Calculations on a vanadium-on-silicon substitution in 4H-SiC in P6_3mc (4H polytype, charge 0, spin 1/2, on the quasi-cubic site of Si, about Cs symmetry, nucleus: Si with 4 C at 1.87 to 1.89 Å, 3.09 Å from the atom with the most spin, mean of 2 alike, the lower in isotropic coupling's size of 2 such) with PBEsol on HSE06 geometries (remark: a mean over unlike nuclei or directions; not a gapped ground state in this method) yield a net spin on the atom (in its Voronoi cell) of 0.003 electrons.
Calculations on a nitrogen-on-phosphorus substitution paired with a phosphorus-on-indium antisite defect in InP (charge +1, spin 1/2, about C3v symmetry, nucleus: In with 4 P at 2.54 to 2.61 Å, 7.05 Å from the atom with the most spin, mean of 3 alike) with r2SCAN on HSE06 geometries (remark: this charge is never the stable one) yield a net spin on the atom (in its Voronoi cell) of 0.004 electrons.